Computed values

When GeO₄Ti in I4₁/a, tetragonal is calculated with MACE-MPA-0 (machine-learned potential), the bulk modulus K is 173 GPa. We ran DFT (PBEsol) on Al₂GaGe₂RhSc₃ in Amm2, orthorhombic and found that its bulk modulus K is 113 GPa. We ran MACE-MPA-0 (machine-learned potential) on CuHf₄Ir₃ in I4/mmm, tetragonal and found that its bulk modulus K is 161 GPa. When P₂S₄Sc₈SeTe in C2/m, monoclinic is calculated with PET-MAD-S 1.6 (machine-learned potential), the bulk modulus K is 89 GPa.